Computed values

formula; space group; system; theory; calculated smallest direct gap [eV]
Na2HgSe2; I4/mmm; -0.8% biaxial strain in the (001) plane; MN15; 3.601